DFT results

(2 1 0)-oriented SiTcTi surface (space group Pnma)
functional: r2SCAN meta-GGA
vacuum work function: 4.68 eV

(1 0 7)-oriented Co₂Pd₂Ta₃ surface (space group I4/mmm)
functional: r2SCAN meta-GGA
vacuum work function: 4.54 eV

(0001)-oriented Bi₂Te₄Y₅ surface (space group R3̄m)
functional: r²SCAN+rVV10
vacuum work function: 4.85 eV

(0 0 1)-oriented S₆Ta₃Ti surface (space group Pmma)
functional: r²SCAN+rVV10
vacuum work function: 4.17 eV

Sc2W5B7 (space group Cmcm), (111) surface
functional: r2SCAN meta-GGA
vacuum work function: 4.41 eV

(1 1 0)-oriented β-CuSe surface
functional: r2SCAN meta-GGA
vacuum work function: 5.21 eV

rock-salt TiN (space group Fm-3m), (100) surface
functional: DFT-LDA
vacuum work function: 3.19 eV
experiment: TiN (Fm-3m): work function = 4.5 eV (approximate value)

Mn2Os3Si (space group Cmcm), (100) surface
functional: r2SCAN meta-GGA
vacuum work function: 4.87 eV

(011̄3)-oriented N₃Pt₂Ti₄ surface (space group P3̄m1)
functional: DFT (PBEsol)
vacuum work function: 3.75 eV

(1 0 0)-oriented Ge₂SiVW₄ surface (space group I4/mcm)
functional: r2SCAN meta-GGA
vacuum work function: 4.29 eV

(0 1 1)-oriented BeOsSi surface (space group Pnma)
functional: r2SCAN meta-GGA
vacuum work function: 4.66 eV

(1 0 1)-oriented AsCaIr₂Si surface (space group P4/nmm)
functional: r2SCAN meta-GGA
vacuum work function: 3.42 eV